When the reaction Y(MeCp)3 → C18H20Y* + H* (by C-H scission, on the surface's metal atoms; Y(MeCp)3 = tris(methylcyclopentadienyl)yttrium) at a full inhibitor layer of butanethiol (bound by BuSH → C4H9S* + ½ H2; 5.6 per nm²) on TiN (100), bare (1.78 nm² cell) is calculated with r2SCAN+rVV10 (remark: not checked against measurements; from a constrained structure, not a true saddle; the inhibitors move aside, over an unknown barrier; the reference layer relaxed to a lower form), the apparent activation energy relative to the separated reactants is 4.97 eV and the change in transition-state energy due to the inhibitor (inhibited − uninhibited, most favorable site on each) is 5.04 eV.
When the reaction Hf(NMe2)4 → Hf(NMe2)3* + NMe2* (Hf(NMe2)4 = tetrakis(dimethylamido)hafnium) at a full inhibitor layer of p-toluidine (bound by toluidine → C7H8N* + ½ H2; 1.9 per nm²) on bare Ru(0001) surface (1.57 nm² cell, gas at 10 Pa) is calculated with transition-state theory on optB88-vdW//r2SCAN+rVV10 (remark: not checked against measurements; from a constrained structure, not a true saddle; the inhibitors move aside, over an unknown barrier; the product can fall back, so it assumes a further step that takes 1 s; with estimated vibrations), the log10(net TOF / s⁻¹) at 150 °C, without competing reactions is -15.0, the log10(net TOF / s⁻¹) at 250 °C, without competing reactions is -16.0 and the log10(net TOF / s⁻¹) at 350 °C, without competing reactions is -16.6.
When the reaction C4H9S* → C4H8 + S* + H* at a full inhibitor layer of butanethiol (bound by BuSH + NH2* → C4H9S* + NH3; 3.8 per nm²) on aminated (001) surface of monoclinic HfO2 with bridging NH2 and OH densities of 3.8 and 3.8 nm⁻², respectively (1.06 nm² cell) is calculated with r2SCAN+rVV10 (remark: this method missed its lab check on layers' densities and losses; other bonds change too; the slab has a lower form), the E_rxn, adsorbed final state is 1.75 eV, the reaction energy with products at infinite separation is 2.20 eV and the product desorption energy is 0.45 eV.
When the reaction CCTBA → Co2(CO)5(C6H10)* + CO (CCTBA = dicobalt hexacarbonyl tert-butylacetylene) at a full inhibitor layer of (dimethylamino)trimethylsilane (bound by SiMe3(NMe2) + H* → SiC3H9* + C2H7N; 2.8 per nm²), less one molecule per cell, on amorphous SiO2 with 4.1 OH per nm² (1.45 nm² cell, gas at 10 Pa) is calculated with transition-state theory on optB88-vdW//r2SCAN+rVV10 (remark: not checked against measurements; from a constrained structure, not a true saddle; one patch of a glass that a learned potential made; the slab has a lower form; with estimated vibrations), the log10(net TOF / s⁻¹) at 150 °C, without competing reactions is -5.3, the log10(net TOF / s⁻¹) at 250 °C, without competing reactions is -4.4 and the log10(net TOF / s⁻¹) at 350 °C, without competing reactions is -3.7.
When the reaction MoO2Cl2 → MoO2Cl* + Cl* at a full inhibitor layer of acetic acid (bound by AcOH → C2H3O2* + ½ H2; 6.7 per nm²), less one molecule per cell, on bare Cu(111) (1.48 nm² cell, gas at 10 Pa) is calculated with transition-state theory on optB88-vdW//r2SCAN+rVV10 (remark: not checked against measurements; a small barrier may precede the bound state; from a constrained structure, not a true saddle; the inhibitors move aside, over an unknown barrier; the product can fall back, so it assumes a further step that takes 1 s; the top is only an upper limit; the top may be a constrained point on the way into the layer; with estimated vibrations), the log10(net TOF / s⁻¹) at 250 °C, without competing reactions is -4.5, the log10(net TOF / s⁻¹) at 400 °C, without competing reactions is -6.4 and the log10(net TOF / s⁻¹) at 550 °C, without competing reactions is -7.5.